formula, theory, remark, Schottky barrier Φn [eV], Schottky barrier Φp [eV]
"Ag(111)/TeO3(01-12) contact, coincidence cell 4", r²SCAN+rVV10 with HSE06 band edges, this method failed a lab check: a barrier's change between two metals on one substrate, 0.984, 2.16